Calculated properties

DFT (r2SCAN) predicts that a neutral Zn vacancy in Cd3ZnSe2Te2 in Amm2 (32-atom cell, from the pure elements) has a formation energy of 2.8 eV.

PET-OMat-S (machine-learned potential) predicts that the neutral Co vacancy (V<sub>Co</sub>) in As2 Co1 La1 in #139 (32-atom cell, from the pure elements) has a formation energy of 0.6 eV.

DFT-PBEsol gives the neutral Cu vacancy (V<sub>Cu</sub>) in Ca1 Cu1 F6 in #148 (32-atom cell, from the pure elements) a formation energy of 8.9 eV.

HSE06+D3(BJ) predicts that a neutral Se vacancy (site 3 of 4) in Hf2TaSe4Te2 in P3m1 (36-atom cell, from the pure elements) (remark: doubtful: it includes the strain energy of another functional's geometry) has a formation energy of 4.4 eV.